Computed values

1. β-Si<sub>3</sub>N<sub>4</sub>(0001) with a mixed termination of Si-H at 6.0 nm⁻² and NH at 6.0 nm⁻², Mo(CO)6 adsorbed, cell footprint 1.50 nm², gas pressure set to 10 Pa: transition-state theory on rev-vdW-DF2//r²SCAN+rVV10 (remark: not checked against measurements) log10 of the equilibrium site occupancy (fraction of sites) by the intact molecule at 250 °C, neglecting reactions -9.8
2. pristine TiN(100), MoF6 adsorbed on a full inhibitor layer of butanethiol (bound by BuSH → C4H9S* + ½ H2; 5.6 per nm²), cell footprint 1.78 nm², gas pressure set to 10 Pa: transition-state theory on r²SCAN+rVV10 (remark: not checked against measurements; its electronic state is in doubt; the adsorbed precursor is ionized, so this holds only at about one per cell; the reference layer relaxed to a lower form; with estimated vibrations) log10 of the equilibrium site occupancy (fraction of sites) by the intact molecule at 400 °C, neglecting reactions -5.4
3. amorphous SiO<sub>2</sub> surface bearing 4.1 OH groups per nm², RuO4 adsorbed on a full inhibitor layer of butanoic acid (bound by nPrCOOH + OH* → C4H7O2* + H2O; 3.4 per nm²), less one molecule per cell,, cell footprint 1.45 nm², gas pressure set to 10 Pa: transition-state theory on rev-vdW-DF2//r²SCAN+rVV10 (remark: not checked against measurements; one patch of a glass that a learned potential made; the slab has a lower form; with estimated vibrations) log10 of the equilibrium site occupancy (fraction of sites) by the intact molecule at 250 °C, neglecting reactions -8.5
4. amorphous HfO2 with 6.7 OH per nm², (cyclopentadienyl)tris(dimethylamido)hafnium adsorbed on a full inhibitor layer of 3-hexyne (bound by hexyne + H* → C6H11*; 2.5 per nm²), less one molecule per cell,, 1.19 nm² cell, gas at 10 Pa: transition-state theory on optB88-vdW//r²SCAN+rVV10 (remark: not checked against measurements; one patch of a glass that a learned potential made; with estimated vibrations) log10 of the equilibrium site occupancy (fraction of sites) by the intact molecule at 250 °C, neglecting reactions -2.6
5. clean W(110), (tert-butylimido)tris(dimethylamido)tantalum adsorbed, cell footprint 1.13 nm², gas pressure set to 10 Pa: transition-state theory on r²SCAN+rVV10 log10 of the equilibrium site occupancy (fraction of sites) by the intact molecule at 250 °C, neglecting reactions 0.0
6. clean Mo(110), bis(ethylcyclopentadienyl)ruthenium adsorbed on a full inhibitor layer of (dimethylamino)trimethylsilane (bound by SiMe3(NMe2) → SiC5H14N* + ½ H2; 2.0 per nm²), cell footprint 1.54 nm², gas pressure set to 10 Pa: transition-state theory on r²SCAN+rVV10 (remark: not checked against measurements; the adsorbed precursor has a lower state, perhaps behind a barrier; with estimated vibrations) log10 of the equilibrium site occupancy (fraction of sites) by the intact molecule at 250 °C, neglecting reactions -7.7
7. bare a-Al<sub>2</sub>O<sub>3</sub>, bis(ethylcyclopentadienyl)ruthenium adsorbed, cell footprint 1.11 nm², gas pressure set to 10 Pa: transition-state theory on ωB97M-V//r²SCAN+rVV10 (remark: not checked against measurements; includes a rearrangement of the surface; one patch of a glass that a learned potential made) log10 of the equilibrium site occupancy (fraction of sites) by the intact molecule at 250 °C, neglecting reactions 0.0
8. Ru(0001), with a full layer of H in fcc hollows, aniline adsorbed, 1.01 nm² cell, gas at 10 Pa: transition-state theory on r²SCAN+rVV10 (remark: not checked against measurements) log10 of the equilibrium site occupancy (fraction of sites) by the intact molecule at 250 °C, neglecting reactions -5.4
9. bare Co(0001), bis(ethylcyclopentadienyl)ruthenium adsorbed on a full inhibitor layer of bis(dimethylamino)dimethylsilane (bound by SiMe2(NMe2)2 → SiC6H17N2* + ½ H2; 0.7 per nm²), 1.47 nm² cell, gas at 10 Pa: transition-state theory on r²SCAN+rVV10 (remark: not checked against measurements; the inhibitors move aside, over an unknown barrier; with estimated vibrations) log10 of the equilibrium site occupancy (fraction of sites) by the intact molecule at 250 °C, neglecting reactions -8.0
10. hydroxylated m-ZrO<sub>2</sub>(-111) with 4.5 × 10¹⁴ bridging OH/cm², tetrakis(dimethylamido)hafnium adsorbed on a full inhibitor layer of ethanol (bound by EtOH + OH* → C2H5O* + H2O; 4.5 per nm²), less one molecule per cell,, cell footprint 1.33 nm², gas pressure set to 10 Pa: transition-state theory on ωB97M-V//r²SCAN+rVV10 (remark: not checked against measurements; with estimated vibrations) log10 of the equilibrium site occupancy (fraction of sites) by the intact molecule at 250 °C, neglecting reactions -5.9
11. bare Cu(111), CF3COOH adsorbed, 0.88 nm² cell, gas at 10 Pa: transition-state theory on optB88-vdW//r²SCAN+rVV10 (remark: not checked against measurements) log10 of the equilibrium site occupancy (fraction of sites) by the intact molecule at 250 °C, neglecting reactions -8.8
12. Ge(100)-(2×1):H with one H per dimer atom, SiH2Cl2 adsorbed, cell footprint 1.28 nm², gas pressure set to 10 Pa: transition-state theory on HSE06-D3(BJ)//r²SCAN+rVV10 (remark: not checked against measurements) log10 of the equilibrium site occupancy (fraction of sites) by the intact molecule at 250 °C, neglecting reactions -8.1